Simulation summary

According to DFT (PBEsol), Si substituting for Ge (5-fold site) in Ni2ZrGe2 (space group P4/nmm) (1 in 16) has a density of states within about 0.4 eV of the Fermi energy of 0.532 states/eV per atom.
At the DFT (PBEsol) level, Li2RhGa (space group F-43m) shows a density of states within about 0.4 eV of the Fermi energy of 0.310 states/eV per atom.
According to DFT (r2SCAN), Li substituting for Al in hcp Al (space group P63/mmc) (4.17% Li) has a density of states within about 0.4 eV of the Fermi energy of 0.392 states/eV per atom.
According to DFT (PBEsol), In substituting for Ag (site 3 of 3) in Ag2Cu (space group C2/m) (1 in 24) has a density of states within about 0.4 eV of the Fermi energy of 0.278 states/eV per atom.
At the vdW-DF3-opt2 level, filled skutterudite LaPt₄Ge₁₂ shows a density of states within about 0.4 eV of the Fermi energy of 0.468 states/eV per atom.
According to HISS, MgPt₃ (space group Cmmm) has a density of states within about 0.4 eV of the Fermi energy of 0.490 states/eV per atom, a G_H of 79.14 GPa, a Hill-averaged Young's modulus of 211.1 GPa and a ν_H of 0.334.
At the r2SCAN+SOC level, YPdTl (space group P31m) shows a density of states within about 0.4 eV of the Fermi energy of 0.576 states/eV per atom.
According to DFT (PBEsol), N incorporated on the C sublattice in Sc₂C (discandium carbide) (space group P3̄m1) (sublattice concentration 1/9) has a density of states within about 0.4 eV of the Fermi energy of 0.839 states/eV per atom.
At the OFR2 level, Au incorporated on the Pt sublattice (9-fold site) in LaPt₃B (space group P4mm) (5.56% Au-doped) shows a density of states within about 0.4 eV of the Fermi energy of 0.291 states/eV per atom.
At the hybrid DFT (HSE06) level, neutral O at an interstitial site in YCuAl₂ (space group C2/m) (36-atom simulation cell) shows a density of states within about 0.4 eV of the Fermi energy of 0.377 states/eV per atom.
According to DFT (PBEsol), Hf₄Co₇Si₆ (space group Im3̄m) has a density of states within about 0.4 eV of the Fermi energy of 0.501 states/eV per atom.
At the DFT (PBEsol) level, Cu incorporated on the Rh sublattice (site 4 of 4) in Ru₃Rh₄Co₇ (space group P3m1) (8.33% Cu-doped) shows a density of states within about 0.4 eV of the Fermi energy of 1.145 states/eV per atom, a spin polarization near E_F of -11.75 %, a net magnetic moment of the simulation cell (spin only) of 33.24 μ_B and a largest local spin magnetic moment μ_spin of 1.751 μ_B.
At the SOGGA11 level, Rh incorporated on the Co sublattice (6-fold site) in Sc₃Co₂In₄ (space group P6̄) (sublattice concentration 1/6) shows a density of states within about 0.4 eV of the Fermi energy of 0.600 states/eV per atom, a spin polarization near E_F of -8.93 %, a net magnetic moment of the simulation cell (spin only) of 0.762 μ_B and a largest local spin magnetic moment μ_spin of 0.583 μ_B.
At the EV93 level, La₃Cu₈Zn (space group P3m1) shows a density of states within about 0.4 eV of the Fermi energy of 0.591 states/eV per atom.
According to HSEsol, Ge incorporated on the Ga sublattice in Hf₅GaSb₃ (space group P6₃/mcm) (sublattice concentration 1/4) has a density of states within about 0.4 eV of the Fermi energy of 0.326 states/eV per atom.
According to hybrid DFT (HSE06), Hf2Zr4PtAu3Ni2Al6 (space group Cm) has a density of states within about 0.4 eV of the Fermi energy of 0.356 states/eV per atom and an energy of mixing ΔE_mix (reference states: HfZr₂Pt₂NiAl₃ and HfZr₂Au₂NiAl₃, both in space group Amm2) of 5.017 meV per atom.
At the optB86b-vdW level, neutral H at an interstitial site in Mg₁₄GaSn (space group Amm2) (32-atom simulation cell) shows a density of states within about 0.4 eV of the Fermi energy of 0.383 states/eV per atom.
According to DFT-LDA, a neutral Ag-on-Al antisite (site 3 of 4) in AgAl₇ (space group P4/mmm) (32-atom simulation cell) has a density of states within about 0.4 eV of the Fermi energy of 0.366 states/eV per atom.
At the MS1 level, As incorporated on the S sublattice (next to 2 Cu and 2 Fe) in CuFe₂S₃ (space group Pnma) (sublattice concentration 1/12) (remark: doubtful: the run may have ended in a false, metastable or unconverged electronic or spin state) shows a density of states within about 0.4 eV of the Fermi energy of 0.636 states/eV per atom.
According to r2SCAN+SOC, P incorporated on the C sublattice (next to 3 Nb and 3 W) in Ta₃Nb₃W₂C₄ (space group P3m1) (sublattice concentration 1/16) has a density of states within about 0.4 eV of the Fermi energy of 0.359 states/eV per atom.
At the optB88-vdW level, Ti₂Co₃Pt₃ (space group R3̄m) shows a density of states within about 0.4 eV of the Fermi energy of 0.794 states/eV per atom, a spin polarization near E_F of -52.04 % and a largest local spin magnetic moment μ_spin of 1.078 μ_B.
According to DFT (PBEsol), a neutral vacant Hf site (9-fold site) in Hf₂TaMoSi₂ (space group Pmn2₁) (24-atom simulation cell) has a density of states within about 0.4 eV of the Fermi energy of 0.488 states/eV per atom.
According to DFT (PBEsol), Au₃Al (space group Fmmm) (remark: doubtful: it relaxed to a cell whose proportions differ from the given one's by over 8%) has a density of states within about 0.4 eV of the Fermi energy of 0.277 states/eV per atom.
At the TM level, Bi substituting for Pd in Pd3In (space group Pm-3m) (1 in 24) shows a density of states within about 0.4 eV of the Fermi energy of 0.502 states/eV per atom.
According to rVV10, As incorporated on the Se sublattice (next to 3 Nb) in NbMo₃S₄Se₄ (space group P6̄m2) (sublattice concentration 1/16) has a density of states within about 0.4 eV of the Fermi energy of 0.251 states/eV per atom.
At the DFT (r2SCAN) level, Ga incorporated on the Nb sublattice in A15 Nb₃Pt (space group Pm3̄n) (sublattice concentration 1/24) shows a density of states within about 0.4 eV of the Fermi energy of 0.917 states/eV per atom.
According to HISS, a neutral Si interstitial in PtAl4Si (space group R-3m) (24-atom cell) (remark: doubtful) has a density of states within about 0.4 eV of the Fermi energy of 0.199 states/eV per atom.
At the TASK level, Zr incorporated on the La sublattice (next to 4 Ag, 6 La and 4 Mg) in Mg₂La₃Ag (space group C2/m) (sublattice concentration 1/12) shows a density of states within about 0.4 eV of the Fermi energy of 0.829 states/eV per atom.
According to DFT (r2SCAN), Ag incorporated on the Hg sublattice in Cu₂HgSnS₂Te₂ (space group Fmm2) (sublattice concentration 1/4) has a density of states within about 0.4 eV of the Fermi energy of 0.286 states/eV per atom.
At the WC level, WMoRhAl₅ (space group P4/mmm) shows a density of states within about 0.4 eV of the Fermi energy of 0.672 states/eV per atom.
At the r2SCAN-L level, Ge incorporated on the Sn sublattice in Zr₃SnN (space group Cmcm) (sublattice concentration 1/6) shows a density of states within about 0.4 eV of the Fermi energy of 0.491 states/eV per atom.
According to r2SCAN+D3(BJ), Sb incorporated on the Ta sublattice in 1T-tantalum(IV) sulfide (sublattice concentration 1/9) has a density of states within about 0.4 eV of the Fermi energy of 0.386 states/eV per atom.